Calculated properties

- the aqueous cleavage of the Si-N bond of Si(OH)3-NHSi(OH)3 (a cluster model of silicon nitride) by H3PO4 with H3O⁺, 3 further explicit waters, etchant at 1 mol/L, its parts already together, associative path: LC-ωPBE-D3(BJ)/SMD//B3LYP-D4 (remark: this method missed its lab check) free energy of the pre-reaction complex with respect to the isolated reactants at 25 °C 15.6 kJ mol⁻¹, ΔG_TS1 relative to the sum of the isolated reactants (Si–O bond making, T = 25 °C) 50.7 kJ mol⁻¹, Gibbs free energy change for forming the intermediate adduct from the separated reactants at 25 °C 0.8 kJ mol⁻¹, Gibbs free energy of TS2 (Si–N bond cleavage) relative to the separated reactants at 25 °C 21.3 kJ mol⁻¹, Gibbs free energy of the product complex relative to the separated reactants at 25 °C -53.6 kJ mol⁻¹
- Si–Si bond scission by HF2⁻ in water for the silicon model cluster Si(SiH3)F2–SiH3, 1 explicit waters beyond the reactants, c(etchant) = 1 mol/L, associative: DLPNO-CCSD(T)/CBS//B3LYP-D4 plus ωB97M-V/SMD solvation (remark: this method missed its lab check; with so few waters the separated reactants lie too high, so the etchant seems too reactive) free energy of the pre-reaction complex with respect to the isolated reactants at 25 °C 33.6 kJ mol⁻¹, G_rel of the 1st intermediate (adduct, T = 25 °C, referenced to separated reactants) 2.3 kJ mol⁻¹, free energy of the second transition state (Si–Si bond breaking) with respect to the isolated reactants at 25 °C 57.9 kJ mol⁻¹, G_rel of intermediate 2 after bond scission and attachment of a new group to the center (25 °C, reference: separated reactants) 53.8 kJ mol⁻¹, Gibbs free energy of the product complex relative to the separated reactants at 25 °C -145.5 kJ mol⁻¹
- aqueous GeH(SiH3)2-SiH3 + NH2O⁻ reaction (Ge–Si cleavage, SiGe cluster model), microsolvated by 3 additional H2O, c(etchant) = 1 mol/L, direct path without an adduct: r²SCAN-D4/SMD//B3LYP-D4 (remark: this method missed its lab check) free energy of the pre-reaction complex with respect to the isolated reactants at 25 °C 28.8 kJ mol⁻¹, relative Gibbs energy ΔG of the intermediate (bond cleaved, incoming group bound to the central atom, 25 °C, separated reactants as zero) 124.8 kJ mol⁻¹, G_rel of the second TS (H transfer and Ge–O bond formation, 25 °C, zero at the isolated reactants) 130.4 kJ mol⁻¹, Gibbs free energy of the product complex relative to the separated reactants at 25 °C 44.7 kJ mol⁻¹
- hydrolytic Si–O bond scission of Si(OH)3-OH by H3O⁺ in aqueous acid, extra explicit waters: 4, etchant: 1 M, mechanism: associative: LC-ωPBE-D3(BJ)/SMD//B3LYP-D4 (remark: this method missed its lab check; probably too high, as the hydronium must stay beside the bond) free energy of the pre-reaction complex with respect to the isolated reactants at 25 °C 31.4 kJ mol⁻¹, Gibbs free energy change for forming the intermediate adduct from the separated reactants at 25 °C 64.0 kJ mol⁻¹, Gibbs free energy of TS2 (Si–O bond cleavage with 2 H transfers) relative to the separated reactants at 25 °C 70.2 kJ mol⁻¹, Gibbs free energy of the product complex relative to the separated reactants at 25 °C 20.7 kJ mol⁻¹
- aqueous Si(OSiH3)(OH)2-OSiH3 + HF2⁻ reaction (Si–O cleavage, SiO2 cluster model), extra explicit waters: 2, etchant: 1 M, mechanism: associative: DLPNO-CCSD(T)/CBS//B3LYP-D4 plus ωB97M-V/SMD solvation (remark: this method missed its lab check) free energy of the pre-reaction complex with respect to the isolated reactants at 25 °C 15.1 kJ mol⁻¹, ΔG_TS1 relative to the sum of the isolated reactants (Si–F bond making, T = 25 °C) 47.2 kJ mol⁻¹, G_rel of the 1st intermediate (adduct, T = 25 °C, referenced to separated reactants) 34.0 kJ mol⁻¹, G_rel of intermediate 2 (adduct, 25 °C, reference: reactants at infinite separation) 39.1 kJ mol⁻¹, relative Gibbs energy of TS3 (Si-O scission, 25 °C, separated reactants = 0) 43.0 kJ mol⁻¹, Gibbs free energy of the product complex relative to the separated reactants at 25 °C 16.2 kJ mol⁻¹
- combined attack of H3PO4 and H3O⁺ on a Si(CH2SiH3)(OH)2-NHSiH3 cluster representing SiCN with Si–N bond rupture in aqueous medium, 3 extra explicit H2O, [preassociated etchant] = 1 M, associative mechanism: PBE0-D3(BJ)/SMD//B3LYP-D4 (remark: this method missed its lab check) free energy of the pre-reaction complex with respect to the isolated reactants at 25 °C 4.6 kJ mol⁻¹, ΔG_TS1 relative to the sum of the isolated reactants (Si–O bond making, T = 25 °C) 39.7 kJ mol⁻¹, Gibbs free energy change for forming the intermediate adduct from the separated reactants at 25 °C 9.9 kJ mol⁻¹, Gibbs free energy of the product complex relative to the separated reactants at 25 °C -54.7 kJ mol⁻¹
- H3PO4-mediated Si–O bond scission in the SiGe model cluster Si(GeH3)3-OH in water, microsolvated by 3 additional H2O, c(etchant) = 1 mol/L, direct path without an adduct: PBE0-D3(BJ)/SMD//B3LYP-D4 (remark: this method missed its lab check) free energy of the pre-reaction complex with respect to the isolated reactants at 25 °C 17.1 kJ mol⁻¹, ΔG(TS) relative to separated reactants (Si–O formation, Si–O scission, H transfer, 25 °C) 69.9 kJ mol⁻¹, Gibbs free energy of the product complex relative to the separated reactants at 25 °C 2.6 kJ mol⁻¹
- Al-N hydrolysis step in acidic wet etching of AlN (modeled by the Al(OH)2(H2O)-NH2 cluster) with aqueous H3O⁺, extra explicit H2O: 3, etchant: 1 mol/L, reaction type: hydrolysis: r²SCAN-D4/SMD//B3LYP-D4 (remark: this method missed its lab check; includes the metal's uptake of water; the metal may hold too few waters) free energy of the pre-reaction complex with respect to the isolated reactants at 25 °C -13.2 kJ mol⁻¹, TS ΔG relative to infinitely separated reactants, Al-N cleavage and H transfer, 25 °C 25.7 kJ mol⁻¹, Gibbs free energy of the product complex relative to the separated reactants at 25 °C -33.5 kJ mol⁻¹